1. reaction Co(tmeda)Cl2(g) + 2 Zn(C2H5)2(g) → Co(s) + 2 Zn(C2H5)Cl(g) + CH3N(CH3)CHCHN(CH3)CH3(g) + C2H4(g) + C2H6(g) + H2(g), tmeda: tetramethylethylenediamine: r2SCAN+rVV10//rev-vdW-DF2 (remark: this method missed its lab check, putting depositions too far uphill) electronic reaction energy 0.73 eV, reaction free energy with each gas at 1 bar (200 °C) -1.62 eV, reaction free energy with each gas at 1 bar (300 °C) -2.03 eV, reaction free energy with each gas at 1 bar (400 °C) -2.45 eV